harmonic transition-state theory on optB88-vdW//rev-vdW-DF2 run on Si₂H₆* → SiH₃SiH₂* + H* on Mo(110) precovered with 1.7 (CH₃)₃CN/nm², supercell area of 1.75 nm² (remark: the same calculation in rev-vdW-DF2 missed its lab check on clean surfaces' barriers; an adsorbed state may be short-lived; only a state on top of the layer, and a chemisorbed one may have been missed; it may split as it lands; the saddle is mainly another motion than the bond's breaking) finished: log10 kf(200 °C) in s⁻¹ = 11.1, log10 kf(300 °C) in s⁻¹ = 11.2, log10 kf(400 °C) in s⁻¹ = 11.2
r2SCAN-D4//ωB97X-D3(BJ) run on gaseous i-C3F7, name: heptafluoroisopropyl radical finished: adiabatic IE = 10.02 eV
CCSD(T)//ωB97X-D3(BJ) run on gas-phase dissociative electron attachment e⁻ + Si(allyl)Cl3 → Si(allyl)Cl2⁻ (rearranged) + Cl (remark: not checked against measurements) finished: Eth (thermochemical, 0 K) = 2.39 eV
HSE06 on r2SCAN geometries run on amorphous In-Ga-Zn oxide (In:Ga:Zn = 1:3:2), O atom (bonded to 1 In, 1 Ga and 2 Zn; 3.42 Å from the defect) at interstitial H (charge -1; as a hydroxyl; nearest metals Zn at 2.4 Å, In at 2.7 Å, In at 2.8 Å, Ga at 2.8 Å and Ga at 3.0 Å) (remark: such values missed their lab check; a learned potential made the glass; it may ionize in a larger cell; metals trap two of the electrons, and in HSE06 such forms are almost never as stable as charge +1) finished: ¹⁷O quadrupole coupling C_Q (eQV_zz/h) = 1.20 MHz
RPA@PBEsol//r2SCAN+rVV10 run on ZrCl₄ on clean α-Al₂O₃(0001), adsorbed as the whole molecule, 0.73 per square nanometre (remark: not checked against measurements) finished: adsorption energy (negative if bound) = -4.04 eV
transition-state theory on r2SCAN+rVV10 run on bare W(110) surface, bis(ethylbenzene)molybdenum adsorbed on a full inhibitor layer of butanethiol (bound by BuSH → C4H9* + S* + ½ H2; 2.7 per nm²), surface cell area 1.48 nm² (remark: not checked against measurements; a structure isn't fully relaxed; with estimated vibrations) finished: Arrhenius activation energy for molecular desorption (250 °C) = 0.84 eV, log₁₀ of the Arrhenius prefactor for desorption of the intact molecule, in s⁻¹, at 250 °C = 18.4, log10 k_des (k_des in s⁻¹) for desorption of the intact molecule at 150 °C = 8.4, log10 k_des (k_des in s⁻¹) for desorption of the intact molecule at 250 °C = 10.3, log10 k_des (k_des in s⁻¹) for desorption of the intact molecule at 350 °C = 11.6
PBEsol on rescaled r2SCAN geometries run on tetragonal AlTi (P4/mmm, No. 123), free-standing 0.78 nm diameter [001] nanowire, indices of the four-atom cell, 12 atoms per repeat, as Al6Ti6, 300 K, current along the wire (remark: not checked against measurements; very sensitive to the Fermi level) finished: Sharvin conductance at a Fermi-level offset of -0.2 eV = 5.83 G₀, Sharvin conductance at a Fermi-level offset of -0.1 eV = 4.40 G₀, Sharvin conductance at a Fermi-level offset of +0.1 eV = 2.95 G₀, Sharvin conductance at a Fermi-level offset of +0.2 eV = 5.59 G₀
HSE06 on r2SCAN geometries run on amorphous In-Ga-Zn oxide (In:Ga:Zn = 2:1:1), Ga atom (bonded to 4 O at 1.84 to 1.91 Å), defect-free, quenched sample 4 (remark: such values missed their lab check; a learned potential made the glass) finished: C_Q (e²qQ/h) of ⁷¹Ga = 12.6 MHz
ωB97M-V//ωB97X-D3(BJ) run on the gas-phase dissociative ionization e⁻ + HfCl4(NCMe) → HfCl3(NCMe)⁺ + Cl + 2 e⁻, NCMe: acetonitrile (remark: not checked against measurements) finished: Eth (thermochemical, 0 K) = 10.57 eV
HSE06 on r2SCAN+rVV10 geometries run on a free-standing (111) film of 3 cation layers cut from monoclinic (P21/c) Hf0.5Zr0.5O2, Hf and Zr in alternate planes, in-plane lattice relaxed, with areas as cut, bare (remark: this method missed its lab check; the k-mesh can miss a band edge) finished: ionization energy from the bulk VBM averaged over both surfaces = 7.99 eV
PBEsol ΔSCF on r2SCAN+rVV10 geometries run on OH- and H-passivated Si(100)-2×1 (one of each per dimer, OH lining one side of the row and H the other), O atom (in C2H4O2; bonded to C, and to Si of the surface) of reacted acetic acid (inserted into a surface Si-Si bond), at a coverage of 0.85/nm² (remark: other products may be lower) finished: O 1s binding energy (referenced to the vacuum level of the adsorbate-free surface, calibrated to one measured line) = 536.24 eV
optB88-vdW//rev-vdW-DF2 run on SiHOCH₃/HfSi(210) adsorption system (Si-terminated surface, crystal axes chosen so that b < c < a) (remark: the same calculation in rev-vdW-DF2 missed its lab check) finished: E_form using CH₄, H₂O, SiH₄ and H₂ gases as references = -0.73 eV